DFT results

H_i in ordered Hf0.5Zr0.5O2 (space group P21) (alloy with an ordered atomic arrangement) was studied in r2SCAN with HSE06 band edges (remark: a lower state may be missing; the carriers may be the host's own; a further charge may be stable), where its upper limit of the stable charge-state range equals 1 e and its lowest thermodynamically stable charge state equals -1 e.